Bi3SbO2Se4 [Cm] by r2SCAN meta-GGA => mean nearest-neighbour (NN) separation for bismuth 2.298 Å, mean nearest-neighbour (NN) separation for antimony 2.002 Å